ordered W$_{0.375}$Mo$_{0.625}$N [P$\bar{6}$m2], +1.5% axial strain in the [0001] direction / r2SCAN meta-GGA / mean lateral strain ε$_{lat}$ -0.352 %
MgZnO2 [P-3m1], -2.4% uniaxial strain along [11-20] / r2SCAN meta-GGA / mean lateral strain ε$_{lat}$ 0.622 %
InAlO$_{3}$ [R32], +1.5% axial strain in the [1$\bar{1}$00] direction / DFT (PBEsol) / mean lateral strain ε$_{lat}$ -0.477 %
3R-MoS$_{2}$, -1% axial strain in the [0001] direction / PBE+D3(BJ) / mean lateral strain ε$_{lat}$ 0.058 %
sulvanite-type Cu$_{3}$TaSe$_{4}$, -0.5% axial strain in the [111] direction / DFT (PBE) (remark: doubtful) / mean lateral strain ε$_{lat}$ 0.261 %
In$_{2}$GaAl$_{2}$P$_{5}$ [R3m], +1.2% axial strain in the [1$\bar{1}$00] direction / r2SCAN meta-GGA / mean lateral strain ε$_{lat}$ -0.297 %
Ga$_{2}$CS [R3m], -1% axial strain in the [0001] direction / DFT (PBE) / mean lateral strain ε$_{lat}$ 0.117 %
LaGdO2S [P3m1], -3% uniaxial strain along [11-20] / DFT (PBE) / mean lateral strain ε$_{lat}$ 0.958 %
LaYO3 [P3m1], +3% uniaxial strain along [11-20] / DFT (PBEsol) / mean lateral strain ε$_{lat}$ -1.136 %
ordered Hf$_{0.25}$Zr$_{0.75}$O$_{2}$ [I$\bar{4}$2m], +1% axial strain in the [110] direction / DFT (PBEsol) / mean lateral strain ε$_{lat}$ -0.335 %
Cu$_{2}$Mn$_{2}$AsSb [P4mm], +2.4% axial strain in the [001] direction / DFT (PBEsol) (remark: not the ground state) / mean lateral strain ε$_{lat}$ -1.257 %
AlBN$_{2}$ [P3m1], +1.2% axial strain in the [0001] direction / DFT (PBEsol) / mean lateral strain ε$_{lat}$ -0.218 %